Al4GeO8 (space group C2/m), (20-1) surface by r2SCAN -> valence band maximum below the vacuum level 8.43 eV
cubic potassium magnesium trichloride by r2SCAN+rVV10 -> bulk modulus B 38 GPa